DFT results

[r2SCAN] HfCuO3 (space group #2): ΔEf = -2.44 eV/atom
[r2SCAN+U] RhAlGaFeO6 (space group #146): ΔEf = -2.02 eV/atom
[r2SCAN] SrNb2S6 (space group P-31m), no spin: ΔEf = -1.30 eV/atom
[r2SCAN] Al2BN3 (space group P21): ΔEf = -1.34 eV/atom
[r2SCAN+rVV10] InTe2 (space group #87): ΔEf = -0.32 eV/atom
[r2SCAN+rVV10] GaCuCsAt5 (space group #143): ΔEf = -0.57 eV/atom
[r2SCAN] Cu2NbHf (space group #99): ΔEf = -0.01 eV/atom
[r2SCAN+rVV10] YSe2F (space group C2): ΔEf = -2.39 eV/atom
[r2SCAN] Ga5C (space group #12): ΔEf = 0.40 eV/atom
[r2SCAN] VTaGe2 (space group #63): ΔEf = -0.13 eV/atom
[r2SCAN] Ti2HfN4 (space group #91): ΔEf = -1.64 eV/atom
[r2SCAN] Sc2TiAl (space group Cmcm): ΔEf = -0.26 eV/atom
[r2SCAN+U] Ti3Hf2Ni2O12 (space group #7): ΔEf = -2.99 eV/atom
[r2SCAN] Pd2Mn2H (space group #64): ΔEf = -0.35 eV/atom
[r2SCAN] AlRh5Mg2B2 (space group #127): ΔEf = -0.76 eV/atom
[r2SCAN+rVV10] Ag2Fe3HfAs4 (space group #11): ΔEf = -0.20 eV/atom